{"compound": "α-cristobalite SiO2(101) with 4.9 single silanols per nm²", "system": "reaction O-AlMe2* + tBuOH → O-AlMe(OtBu)* + CH4 (co-reactant's ligand exchange; following O-H* + AlMe3 → O-AlMe2* + CH4; the grafted Al is bonded to one O and one OH of the surface), 1.63 nm² cell", "method": "HSE06-D3(BJ)//r²SCAN+rVV10 with a ωB97M-V cluster correction", "remark": "not checked against measurements", "ΔE_ads of the pre-reaction complex (negative when bound) [eV]": -1.11, "reaction energy from separated reactants to separated products [eV]": -1.17, "energy of reaction with all products still adsorbed, relative to the isolated reactants [eV]": -1.47, "volatile by-product desorption energy [eV]": 0.30}
{"compound": "wurtzite AlN", "space_group": "P6₃mc", "system": "Li-Mg pair (Li_Al–Mg_Al), charge -1, spin 1, about Cs symmetry, nucleus: N with 3 Al at 1.90 to 1.91 Å and 1 Li at 2.23 Å, 3.48 Å from the atom with the most spin", "method": "HSE06", "atomic p spin population ρ_p (PAW sphere) [electrons]": 0.496}
{"compound": "O(2×2)/Ru(0001) surface with hcp-site O at 1/4 ML coverage", "system": "C atom (in C13H17HfO; bonded to 3 C and Hf; one of 2 alike) of reacted Hf(MeCp)2Me(OMe) (split into C13H17HfO (on O) and CH3 (on Ru)), at a coverage of 0.57/nm²", "method": "RPBE ΔSCF on r²SCAN+rVV10 geometries", "remark": "its lab check passed, but had no case like this; other products may be lower", "E_B(C 1s) (E_F = 0, calibrated to one experimental line) [eV]": 284.72}
{"compound": "3C-SiC", "space_group": "F-43m", "system": "interstitial P, charge +1, no free-carrier scattering, 1e20 defects/cm³", "method": "r²SCAN + T-matrix and Boltzmann transport", "remark": "this method missed its lab check on dopants that give free carriers; the defect's scattering is probably a little low", "average phonon-defect scattering rate at 2 THz due to force-constant changes only [ns⁻¹]": 0.80, "average phonon-defect scattering rate at 3 THz due to force-constant changes only [ns⁻¹]": 5.4, "average phonon-defect scattering rate at 4 THz due to force-constant changes only [ns⁻¹]": 28, "average phonon-defect scattering rate at 6 THz due to force-constant changes only [ns⁻¹]": 210, "average phonon-defect scattering rate at 8 THz due to force-constant changes only [ns⁻¹]": 200, "average phonon-defect scattering rate at 12 THz due to force-constant changes only [ns⁻¹]": 130}